DFT results

compound  symmetry  case  observed  functional  remark  result
zinc-blende BP  -  C dopant on a P site  -  r²SCAN with HSE06 band edges  -  transition level above valence band (0/-1) 0.10 eV; transition level below conduction band (0/-1) 1.86 eV
MgSi2B12  Pnma, no. 62  H interstitial defect  -  r²SCAN with HSE06 band edges  -  zero phonon line (hole capture at charge -1) 1.64 eV; relaxation energy (hole capture at charge -1) 0.19 eV; mean phonon energy (hole capture at charge -1) 117 meV; lower bound on the Huang Rhys factor (hole capture at charge -1) 1.7; classical barrier to nonradiative capture (hole capture at charge -1) 2.70 eV; emission peak if radiative (hole capture at charge -1) 1.45 eV
(10-12)-oriented LiBaSb surface  P63/mmc, no. 194  LiSb termination above 2 Ba, from the bulk band edges  -  DFT-HSE06  -  electron affinity 2.28 eV
ordered Mg0.2Hg0.8Te  I-4m2, no. 119  -  -  r²SCAN+rVV10  -  calculated band gap 0.10 eV
hexagonal antiperovskite Ba3SbN  P63/mmc, no. 194  La dopant on a Ba site  -  DFT-HSE06  -  transition level above valence band (+1/0) 1.43 eV; transition level below conduction band (+1/0) 0.00 eV
delafossite AgAlO2  R-3m  Fe on Al's site  -  DFT-HSE06  -  transition level above valence band (0/-1) 2.72 eV; transition level below conduction band (0/-1) 0.09 eV
YMgScSe4  Imma  (110) surface, ending in half a plane of Mg over Se, from the bulk band edges  -  r²SCAN+rVV10  -  electron affinity 4.15 eV
BiInS  C2/m, no. 12  neutral In vacancy defect, In-rich  -  r²SCAN+rVV10  -  unrelaxed formation energy 3.57 eV
(30-1)-oriented ordered Hg0.5Cd0.5Se surface  Cm, no. 8  a half-occupied layer of HgCdSe2 termination above HgCdSe2, from the bulk band edges  -  r²SCAN+rVV10  -  ionization energy 5.85 eV
YxSc1−xVO4 (x = 0.65)  I41/a, no. 88  random solid solution  -  DFT-HSE06  -  gaps to the conduction edge at other points (near k = (0.55, 0.38, 0)) 4.33 eV; gaps to the conduction edge at other points (near k = (0.01, 0.27, 1)) 4.45 eV
(0001)-oriented Ba2MgB6O12 surface  R-3, no. 148  Ba termination above B3O6, from the bulk band edges  -  DFT-HSE06  -  electron affinity -0.80 eV
CaZr2TeO8  Cmmm, no. 65  N dopant on an O site, Wyckoff 4j, x = 0, y = 0.28, z = 0.5  -  DFT-HSE06  -  transition level above valence band (+1/0) 1.01 eV; transition level below conduction band (+1/0) 2.93 eV; transition level above valence band (0/-1) 2.38 eV; transition level below conduction band (0/-1) 1.56 eV
(001)-oriented YCo2Ge2 surface  I4/mmm, no. 139  a half-occupied layer of Y termination above Ge  -  DFT-r2SCAN  -  surface energy 1.51 J/m²
Fe3O4  Imma  -  Fe3O4 (Fd-3m): saturation moment per atom 0.586 μB (approximate)  DFT-r2SCAN  -  magnetic moment 0.57 μB per atom
(11-21)-oriented Mn2Ge surface  P-62m, no. 189  MnGe termination above Mn and, on the other side, 2 Ge termination above 2 Mn  -  DFT-r2SCAN  -  mean surface energy 1.26 J/m²; mean tensile surface stress averaged over directions 0.3 N/m
MgCr2O4  Fd-3m  (110) surface, ending in half a plane of O over half a plane of Cr, half a plane of O and MgCrO2, from the bulk band edges  -  DFT-HSE06  -  electron affinity 2.00 eV
Ag2HgGeTe2S2  C2, no. 5  Sb dopant on a Ge site, growth conditions giving the lowest defect formation energy  -  r²SCAN+rVV10 with HSE06 band edges  further charges may be stable  formation energy with Fermi level in mid gap 0.56 eV
SrTi4O8  P-1  (011) surface, ending in half a plane of O over half a plane of O and Ti  -  r²SCAN+U  -  moment within spheres of topmost atoms (Ti) 0.00 μB
CuAlxSc1−xO2 (x = 0.633)  R-3m, no. 166  random solid solution  -  DFT-r2SCAN  -  mixing energy 42.0 meV/atom; interaction parameter 0.723 eV per shared site; density 4.92 g/cm³; volume above Vegard's law 0.1 %
A-La2O3  -  native O interstitial complexed with a Si dopant on a La site  -  PBE0  -  transition level above valence band (+3/+2) 0.92 eV; transition level above valence band (+2/+1) 1.43 eV; transition level above valence band (+1/-1) 2.06 eV
(111)-oriented inverse perovskite Tb3InN surface  -  a half-occupied layer of N termination above Tb3In  -  DFT-r2SCAN  -  work function 3.88 eV
TiSn7O16  Immm, no. 71  Ti vacancy defect  -  DFT-HSE06  -  transition level above valence band (+1/0) 1.12 eV; transition level below conduction band (+1/0) 2.27 eV; transition level above valence band (0/-1) 1.96 eV; transition level below conduction band (0/-1) 1.43 eV; transition level above valence band (-1/-3) 2.02 eV; transition level below conduction band (-1/-3) 1.37 eV
BaAl2O4  P212121  (101) surface, ending in O over 2 Al, from the bulk band edges  -  DFT-r2SCAN  -  ionization energy 6.90 eV
RbGe3As3  Pnma, no. 62  As vacancy defect, 4c position, (x, y, z) = (0.12, 0.25, 0.42), growth chemical potentials minimizing the defect's E_form  -  r²SCAN+rVV10 with HSE06 band edges  further charges may be stable  formation energy with Fermi level at valence band top (charge +1) 1.20 eV; formation energy with Fermi level at valence band top (charge 0) 1.69 eV; formation energy with Fermi level at valence band top (charge -1) 3.00 eV
(010)-oriented alpha-Bi2Mo3O12 surface  -  O termination above 5 O  -  DFT-r2SCAN  -  tensile surface stress averaged over directions 0.3 N/m
Zn2AlO2N  Cmc21  (310) surface, ending in ZnO over ZnAlON  -  DFT-r2SCAN  -  tensile surface stress averaged over directions -0.9 N/m
InF  P4/nmm, no. 129  -  -  r²SCAN+rVV10  -  calculated layer band gap 2.48 eV; calculated layer least direct gap 3.22 eV
(103)-oriented Cu2CdSiSe4 surface  I-42m, no. 121  Se termination above Si, from the bulk band edges  -  DFT-HSE06  -  electron affinity 4.22 eV
BaAs3  C2/m  (001) surface, ending in Ba over As  -  r²SCAN+rVV10  -  surface energy 0.50 J/m²
MgZnRhO4  Imma  (110) surface, ending in half a plane of Zn over MgRhO4  -  DFT-r2SCAN  -  tensile surface stress averaged over directions 0.1 N/m
(10-10)-oriented La3TiBi5 surface  P63/mcm, no. 193  La termination above Bi  -  r²SCAN+rVV10  -  tensile surface stress averaged over directions 0.5 N/m
(1110)-oriented ordered Cd0.2Zn0.8Se surface  I-4m2, no. 119  CdZn4Se5 termination above CdZn4Se5  -  DFT-r2SCAN  -  outer atoms move out from slab middle (Se) 0.15 Å; outer atoms move out from slab middle (Zn) -0.51 Å; outer atoms move out from slab middle (Cd) -0.40 Å